Relaxed structures from a DFT study of the reaction Te (adatom) + Sb (top layer) → Te (top layer) + Sb (adatom) (incorporation of an adatom) on clean GaSb(110)

They can include metastable forms and reference structures, such as a clean host or a free molecule. Learned potentials proposed many of the starting structures, and made any amorphous part.

A slab (Ga30H12Sb30Te), relaxed in r2SCAN+rVV10 with the first 24 atoms held:
73
Lattice="12.9505 0 0 0 12.2098 0 0 0 25" pbc="T T F"
H 2.158 3.586 6
H 6.475 3.586 6
H 10.792 3.586 6
H 2.158 9.691 6
H 6.475 9.691 6
H 10.792 9.691 6
H 0 0.906 6.123
H 4.317 0.906 6.123
H 8.634 0.906 6.123
H 0 7.011 6.123
H 4.317 7.011 6.123
H 8.634 7.011 6.123
Ga 0 0 7.404
Ga 4.317 0 7.404
Ga 8.634 0 7.404
Sb 2.158 4.579 7.404
Sb 6.475 4.579 7.404
Sb 10.792 4.579 7.404
Ga 0 6.105 7.404
Ga 4.317 6.105 7.404
Ga 8.634 6.105 7.404
Sb 2.158 10.684 7.404
Sb 6.475 10.684 7.404
Sb 10.792 10.684 7.404
Ga 2.148 2.977 9.513
Ga 6.469 2.965 9.515
Ga 10.815 2.977 9.526
Ga 2.15 9.078 9.531
Ga 6.469 9.064 9.486
Ga 10.794 9.073 9.517
Sb 0.006 1.434 9.588
Sb 4.299 1.456 9.571
Sb 8.65 1.473 9.558
Sb -0.001 7.538 9.586
Sb 4.309 7.537 9.598
Sb 8.633 7.546 9.566
Sb 6.481 10.689 11.578
Sb 2.16 4.448 11.717
Sb 6.487 4.443 11.712
Sb 10.805 4.452 11.738
Ga 0.006 5.997 11.722
Ga 4.325 5.961 11.72
Ga 8.653 5.972 11.663
Sb 2.133 10.576 11.743
Sb 10.796 10.59 11.704
Ga 4.271 12.132 11.703
Ga 8.675 12.161 11.688
Ga 12.931 12.154 11.766
Ga 6.501 9.069 13.608
Sb 4.364 7.537 13.827
Sb 8.615 7.512 13.759
Sb 4.326 1.42 13.899
Sb 8.631 1.477 13.867
Sb 12.88 1.516 13.938
Sb 12.943 7.551 13.865
Ga 10.756 9.062 13.884
Ga 2.143 2.978 13.953
Ga 6.457 3.021 13.975
Ga 2.185 9.059 13.953
Ga 10.72 3.146 14.095
Ga 0.018 11.66 15.543
Ga 8.832 11.671 15.517
Ga 12.787 5.571 15.589
Ga 4.234 11.593 15.568
Ga 8.382 6.142 16
Ga 5.335 6.418 15.998
Sb 6.581 10.343 15.967
Te 2.17 4.541 16.059
Sb 6.54 4.168 16.318
Sb 2.125 10.29 16.342
Sb 10.862 10.271 16.298
Sb 10.557 4.527 16.422
Sb 6.861 7.941 17.568

A slab (Ga30H12Sb30Te), relaxed in r2SCAN+rVV10 with the first 24 atoms held:
73
Lattice="12.9505 0 0 0 12.2098 0 0 0 25" pbc="T T F"
H 2.158 3.586 6
H 6.475 3.586 6
H 10.792 3.586 6
H 2.158 9.691 6
H 6.475 9.691 6
H 10.792 9.691 6
H 0 0.906 6.123
H 4.317 0.906 6.123
H 8.634 0.906 6.123
H 0 7.011 6.123
H 4.317 7.011 6.123
H 8.634 7.011 6.123
Ga 0 0 7.404
Ga 4.317 0 7.404
Ga 8.634 0 7.404
Sb 2.158 4.579 7.404
Sb 6.475 4.579 7.404
Sb 10.792 4.579 7.404
Ga 0 6.105 7.404
Ga 4.317 6.105 7.404
Ga 8.634 6.105 7.404
Sb 2.158 10.684 7.404
Sb 6.475 10.684 7.404
Sb 10.792 10.684 7.404
Ga 2.167 2.964 9.519
Ga 6.467 2.965 9.525
Ga 10.792 2.95 9.502
Ga 2.164 9.09 9.528
Ga 6.466 9.086 9.519
Ga 10.794 9.089 9.522
Sb 0.009 1.438 9.581
Sb 4.315 1.424 9.596
Sb 8.627 1.439 9.574
Sb 0.004 7.568 9.558
Sb 4.314 7.553 9.577
Sb 8.629 7.571 9.559
Sb 10.78 4.52 11.637
Sb 2.159 4.492 11.699
Sb 6.478 4.477 11.714
Ga 0.002 6.018 11.662
Ga 4.327 6.011 11.707
Ga 8.615 6.029 11.668
Sb 6.475 10.569 11.723
Sb 10.799 10.586 11.716
Ga 0.015 12.116 11.722
Ga 8.626 12.106 11.7
Sb 2.159 10.553 11.756
Ga 4.314 12.118 11.762
Sb 8.634 1.473 13.823
Sb 8.671 7.485 13.843
Sb 12.912 7.471 13.836
Sb 4.337 1.501 13.914
Sb 12.892 1.502 13.852
Ga 2.135 2.987 13.895
Ga 10.735 3.108 13.865
Sb 4.338 7.566 13.857
Ga 6.534 9.068 13.936
Ga 10.789 9.072 13.915
Ga 6.509 3.052 13.976
Ga 2.115 9.04 13.985
Ga 4.315 11.647 15.531
Ga 8.648 11.679 15.507
Ga 12.924 11.686 15.513
Ga 4.549 5.606 15.574
Ga 12.652 5.737 15.795
Ga 8.785 5.883 15.954
Te 2.19 4.479 16.151
Sb 2.132 10.392 16.287
Sb 6.495 10.378 16.267
Sb 10.788 10.357 16.264
Sb 11.105 3.627 16.432
Sb 6.669 4.275 16.369
Sb 10.748 6.254 17.631

A slab (Ga30H12Sb30Te), relaxed in r2SCAN+rVV10 with the first 24 atoms held:
73
Lattice="12.9505 0 0 0 12.2098 0 0 0 25" pbc="T T F"
H 2.158 3.586 6
H 6.475 3.586 6
H 10.792 3.586 6
H 2.158 9.691 6
H 6.475 9.691 6
H 10.792 9.691 6
H 0 0.906 6.123
H 4.317 0.906 6.123
H 8.634 0.906 6.123
H 0 7.011 6.123
H 4.317 7.011 6.123
H 8.634 7.011 6.123
Ga 0 0 7.404
Ga 4.317 0 7.404
Ga 8.634 0 7.404
Sb 2.158 4.579 7.404
Sb 6.475 4.579 7.404
Sb 10.792 4.579 7.404
Ga 0 6.105 7.404
Ga 4.317 6.105 7.404
Ga 8.634 6.105 7.404
Sb 2.158 10.684 7.404
Sb 6.475 10.684 7.404
Sb 10.792 10.684 7.404
Ga 2.147 2.968 9.506
Ga 6.476 2.978 9.516
Ga 10.803 2.978 9.519
Ga 2.148 9.08 9.536
Ga 6.479 9.056 9.499
Ga 10.797 9.082 9.535
Sb 12.948 1.435 9.59
Sb 4.313 1.461 9.561
Sb 8.641 1.466 9.558
Sb 8.644 7.544 9.578
Sb 12.947 7.536 9.59
Sb 4.308 7.551 9.571
Sb 6.484 10.643 11.616
Sb 10.785 4.448 11.737
Sb 2.157 4.468 11.704
Sb 6.48 4.476 11.711
Ga 4.317 6.004 11.695
Ga 8.645 6.009 11.714
Ga 12.937 6.009 11.745
Sb 2.159 10.585 11.733
Sb 10.785 10.58 11.735
Ga 4.302 12.132 11.675
Ga 8.656 12.144 11.673
Ga 12.945 12.11 11.735
Ga 2.202 2.818 13.798
Sb 8.61 7.602 13.83
Sb 0.006 7.67 13.848
Sb 4.345 7.664 13.769
Sb 4.384 1.318 13.892
Sb 8.586 1.334 13.884
Sb 12.924 1.397 13.932
Ga 6.479 2.94 13.89
Ga 10.734 2.91 13.935
Ga 6.506 9.268 13.862
Ga 2.191 9.209 14.039
Ga 10.746 9.18 14.028
Ga 12.812 5.631 15.437
Ga 4.495 5.675 15.418
Ga 8.609 5.597 15.509
Ga 12.94 11.631 15.703
Ga 8.457 11.845 15.948
Te 2.186 4.413 16.022
Ga 4.488 11.835 15.966
Sb 6.48 4.217 16.27
Sb 10.761 4.249 16.274
Sb 6.45 9.777 16.45
Sb 2.251 10.427 16.409
Sb 10.681 10.416 16.394
Sb 6.481 0.204 17.621

A slab (Ga30H12Sb30Te), relaxed in r2SCAN+rVV10 with the first 24 atoms held:
73
Lattice="12.9505 0 0 0 12.2098 0 0 0 25" pbc="T T F"
H 2.158 3.586 6
H 6.475 3.586 6
H 10.792 3.586 6
H 2.158 9.691 6
H 6.475 9.691 6
H 10.792 9.691 6
H 0 0.906 6.123
H 4.317 0.906 6.123
H 8.634 0.906 6.123
H 0 7.011 6.123
H 4.317 7.011 6.123
H 8.634 7.011 6.123
Ga 0 0 7.404
Ga 4.317 0 7.404
Ga 8.634 0 7.404
Sb 2.158 4.579 7.404
Sb 6.475 4.579 7.404
Sb 10.792 4.579 7.404
Ga 0 6.105 7.404
Ga 4.317 6.105 7.404
Ga 8.634 6.105 7.404
Sb 2.158 10.684 7.404
Sb 6.475 10.684 7.404
Sb 10.792 10.684 7.404
Ga 2.158 2.968 9.503
Ga 6.488 2.978 9.519
Ga 10.779 2.979 9.519
Ga 2.158 9.052 9.499
Ga 6.491 9.082 9.536
Ga 10.776 9.082 9.536
Sb 8.634 1.437 9.589
Sb 4.328 1.463 9.56
Sb 12.939 1.462 9.561
Sb 8.634 7.528 9.598
Sb 4.331 7.551 9.571
Sb 12.936 7.551 9.571
Sb 2.158 10.652 11.609
Sb 6.481 4.447 11.738
Sb 10.786 4.447 11.739
Sb 2.158 4.499 11.674
Ga 4.343 6.004 11.696
Ga 12.924 6.004 11.697
Sb 6.483 10.579 11.736
Sb 10.784 10.579 11.736
Ga 4.345 12.132 11.672
Ga 8.634 12.122 11.738
Ga 12.922 12.132 11.673
Ga 8.634 6.013 11.766
Ga 2.158 2.847 13.743
Sb 0.035 7.663 13.773
Sb 4.283 7.662 13.772
Sb 0.02 1.316 13.892
Sb 4.295 1.316 13.891
Sb 8.633 1.412 13.929
Ga 6.432 2.91 13.936
Ga 10.834 2.909 13.937
Sb 8.634 7.614 13.905
Ga 2.159 9.31 13.873
Ga 6.464 9.177 14.028
Ga 10.804 9.179 14.03
Ga 4.431 5.672 15.418
Ga 12.835 5.673 15.419
Ga 8.632 5.562 15.525
Ga 8.633 11.641 15.69
Te 2.158 4.376 16.014
Ga 0.168 11.833 15.965
Ga 4.148 11.834 15.964
Sb 6.449 4.253 16.274
Sb 10.816 4.254 16.274
Sb 6.381 10.417 16.392
Sb 10.884 10.417 16.395
Sb 2.153 9.766 16.465
Sb 2.159 0.188 17.624

A slab (Ga30H12Sb30Te), relaxed in r2SCAN+rVV10 with the first 24 atoms held:
73
Lattice="12.9505 0 0 0 12.2098 0 0 0 25" pbc="T T F"
H 2.158 3.586 6
H 6.475 3.586 6
H 10.792 3.586 6
H 2.158 9.691 6
H 6.475 9.691 6
H 10.792 9.691 6
H 0 0.906 6.123
H 4.317 0.906 6.123
H 8.634 0.906 6.123
H 0 7.011 6.123
H 4.317 7.011 6.123
H 8.634 7.011 6.123
Ga 0 0 7.404
Ga 4.317 0 7.404
Ga 8.634 0 7.404
Sb 2.158 4.579 7.404
Sb 6.475 4.579 7.404
Sb 10.792 4.579 7.404
Ga 0 6.105 7.404
Ga 4.317 6.105 7.404
Ga 8.634 6.105 7.404
Sb 2.158 10.684 7.404
Sb 6.475 10.684 7.404
Sb 10.792 10.684 7.404
Ga 2.158 2.955 9.496
Ga 6.493 2.978 9.526
Ga 10.775 2.978 9.526
Ga 2.158 9.067 9.49
Ga 6.493 9.078 9.526
Ga 10.774 9.078 9.526
Sb 8.634 1.439 9.59
Sb 4.336 1.462 9.565
Sb 12.931 1.462 9.565
Sb 4.324 7.549 9.574
Sb 8.633 7.522 9.598
Sb 12.943 7.548 9.574
Sb 2.158 10.688 11.59
Sb 2.158 4.447 11.672
Ga 4.338 5.958 11.664
Ga 8.633 5.977 11.742
Ga 12.927 5.958 11.665
Sb 6.511 10.599 11.718
Sb 10.758 10.6 11.719
Ga 4.37 12.136 11.692
Ga 12.899 12.137 11.693
Sb 6.478 4.43 11.754
Sb 10.788 4.428 11.755
Ga 8.634 12.207 11.802
Ga 2.159 9.047 13.605
Sb 0.031 7.522 13.746
Sb 4.287 7.522 13.745
Ga 2.158 2.856 13.803
Sb 4.359 1.403 13.905
Sb 12.908 1.402 13.906
Sb 8.634 7.536 13.877
Ga 6.451 9.045 13.881
Ga 10.818 9.045 13.882
Sb 8.635 1.588 13.997
Ga 6.423 3.148 14.134
Ga 10.846 3.15 14.138
Ga 8.633 11.67 15.531
Ga 4.432 11.557 15.556
Ga 12.833 11.553 15.554
Ga 8.633 5.63 15.713
Te 2.156 4.232 16.02
Ga 0.285 6.197 16.012
Ga 4.029 6.197 16.011
Sb 2.16 10.214 16.013
Sb 10.723 10.249 16.295
Sb 6.543 10.252 16.294
Sb 6.278 4.579 16.413
Sb 10.985 4.58 16.418
Sb 2.157 7.677 17.499

A slab (Ga30H12Sb30Te), relaxed in r2SCAN+rVV10 with the first 24 atoms held:
73
Lattice="12.9505 0 0 0 12.2098 0 0 0 25" pbc="T T F"
H 2.158 3.586 6
H 6.475 3.586 6
H 10.792 3.586 6
H 2.158 9.691 6
H 6.475 9.691 6
H 10.792 9.691 6
H 0 0.906 6.123
H 4.317 0.906 6.123
H 8.634 0.906 6.123
H 0 7.011 6.123
H 4.317 7.011 6.123
H 8.634 7.011 6.123
Ga 0 0 7.404
Ga 4.317 0 7.404
Ga 8.634 0 7.404
Sb 2.158 4.579 7.404
Sb 6.475 4.579 7.404
Sb 10.792 4.579 7.404
Ga 0 6.105 7.404
Ga 4.317 6.105 7.404
Ga 8.634 6.105 7.404
Sb 2.158 10.684 7.404
Sb 6.475 10.684 7.404
Sb 10.792 10.684 7.404
Ga 2.158 2.956 9.509
Ga 6.484 2.973 9.525
Ga 10.783 2.973 9.525
Ga 2.158 9.082 9.518
Ga 6.488 9.08 9.519
Ga 10.779 9.08 9.519
Sb 4.327 1.446 9.572
Sb 8.634 1.436 9.588
Sb 12.94 1.446 9.572
Sb 8.634 7.54 9.582
Sb 4.321 7.563 9.564
Sb 12.946 7.563 9.564
Sb 2.158 4.526 11.659
Sb 6.483 4.47 11.724
Sb 10.784 4.47 11.725
Ga 4.346 6.013 11.675
Ga 8.634 6.013 11.725
Ga 12.921 6.014 11.675
Sb 2.158 10.6 11.695
Sb 6.494 10.569 11.72
Sb 10.774 10.568 11.721
Ga 4.341 12.099 11.686
Ga 12.926 12.099 11.685
Ga 8.634 12.144 11.756
Sb 4.345 1.446 13.824
Sb 12.921 1.446 13.823
Ga 2.158 2.932 13.76
Sb 0.026 7.525 13.814
Sb 4.291 7.528 13.812
Sb 8.633 1.518 13.913
Sb 8.633 7.539 13.89
Ga 2.158 9.096 13.887
Ga 6.458 9.068 13.935
Ga 10.809 9.067 13.936
Ga 6.454 3.067 14.004
Ga 10.813 3.067 14.004
Ga 0.01 11.658 15.515
Ga 4.306 11.658 15.515
Ga 8.634 11.664 15.527
Ga 8.632 5.567 15.636
Ga 0.045 5.925 15.917
Ga 4.273 5.928 15.915
Sb 2.158 10.343 16.258
Sb 6.467 10.371 16.271
Sb 10.8 10.371 16.272
Te 2.149 3.539 16.365
Sb 6.384 4.334 16.366
Sb 10.88 4.336 16.366
Sb 2.16 6.104 17.532
